Calculated properties

We ran DFT-PBEsol on tetragonal Pt2MnTi (space group P4/mmm) and found that its VRH Poisson's ratio is 0.272, its polycrystalline longitudinal sound velocity is 4.943 km s⁻¹, its polycrystalline shear wave velocity is 2.768 km s⁻¹ and its Debye temperature ΘD from the average sound velocity is 378.9 K.
We ran DFT (r2SCAN) on Ni3Fe (space group P63/mmc) and found that its VRH Poisson's ratio is 0.294, its polycrystalline longitudinal sound velocity is 6.276 km s⁻¹, its polycrystalline shear wave velocity is 3.392 km s⁻¹ and its Debye temperature ΘD from the average sound velocity is 509.3 K. When Ni3Fe (phase not stated) is measured, the Debye temperature is 400 K (calorimetric, approximate value, specific heat).